Simulation summary

When the reaction HfCp2Me2 → C12H15Hf* + H* (by C-H scission; HfCp2Me2 = bis(cyclopentadienyl)dimethylhafnium) at a full inhibitor layer of butanal (bound by butanal → C4H7O* + ½ H2; 3.8 per nm²) on Ru(0001) (clean surface) (1.57 nm² cell) is calculated with r2SCAN+rVV10 (remark: the inhibitors move aside, over an unknown barrier), the Bader charge on the reacting Ru atom in the transition state is 0.10 e, the Bader charge on the reacting C atom in the transition state is -0.24 e and the Bader charge on the reacting H atom in the transition state is -0.01 e.

We ran r2SCAN+rVV10 on the reaction Ru(chd)(CO)3 → RuC9H8O3* (in which its C bonds to the surface's O; Ru(chd)(CO)3 = tricarbonyl(1,3-cyclohexadiene)ruthenium) on amorphous-like RuO2 layer on Ru(0001) with 3.8 surface OH per nm² (modelling Ru's native oxide) (1.57 nm² cell) (remark: one patch of a glass that a learned potential made) and found that its Bader charge on the reacting Ru atom in the transition state is 0.96 e and its Bader charge on the reacting C atom in the transition state is 1.06 e.